Simulation summary

According to r²SCAN ΔSCF on r²SCAN+rVV10 geometries, a surface Pt atom (bonded to O and 9 Pt, and to C of the adsorbate; 0.9 Å below the adsorbate-free surface's top heavy atom) beside the adsorbed product of the step Ru(dmbd)(CO)3 → C9H9O3Ru* + H* (Ru(dmbd)(CO)3 dissociates at a C-H bond of one of the diene's methyls; dmbd = 2,3-dimethylbutadiene) on Pt(111), with a quarter layer of O in fcc hollows (2×2) (coverage 0.94 per nm²) (remark: its lab check passed, but had no case like this; the program warned about the relaxation's electronic state; the product may have lower forms) has a Pt 4f7/2 binding energy (referenced to the Fermi level, calibrated to one measured line) of 71.81 eV, a binding energy offset of the platinum 4f7/2 photoemission peak from the substrate's own peak of 0.75 eV, an initial-state term of ΔE$_{B}$(Pt 4f7/2) relative to the substrate line of 0.52 eV and a final-state relaxation term in BE(Pt 4f7/2) − BE(substrate Pt 4f7/2) of 0.23 eV.